compound  space group  case  theory  remark  E_form [eV/atom]
NbSTe  P3m1, #156  P3m1-type order, 20% pairs of dissimilar atoms  PET-MAD-S 1.6 (machine-learned potential)  doubtful: it includes the strain energy of another functional's geometry  -0.84
Pd4GeV  P-6m2, #187  -  DFT-LDA  doubtful: it includes the strain energy of another functional's geometry  -0.24
WReO6  Cmmm, #65  -  DFT (PBEsol)  -  -1.90
SrSc2ZrO6  R32  -  DFT (PBE)  doubtful: it includes the strain energy of another functional's geometry  -3.42